Simulation summary

NiSi(010) (clean surface, Pnma indexing, b = shortest axis), surface Ni atom (bonded to 5 Si, and to Cr of the adsorbate; 0.1 Å above the adsorbate-free surface's top heavy atom) beside reacted Cr(CO)6 (split into C5CrO5 (on Ni and Si) and CO (on Ni)), coverage 0.89 × 10¹⁴ cm⁻² by r2SCAN+rVV10 (remark: the thin slab distorts; the surface is metastable, as it has a lower form; other products may be lower) => shortest Ni–Si bond 2.33 Å, maximum bond distance r_max(Ni–Si) 2.57 Å, d(Ni–Cr_ads) 2.79 Å